Simulation summary

rhombohedral KRbSn2O3 in R-3m by r²SCAN => hole conductivity effective mass (directional harmonic mean) 0.240 m_e, GH 24.08 GPa, VRH Young's modulus 56.89 GPa, elastic stiffness constant C11 88.31 GPa, elastic stiffness constant C12 24.69 GPa, elastic stiffness constant C13 5.52 GPa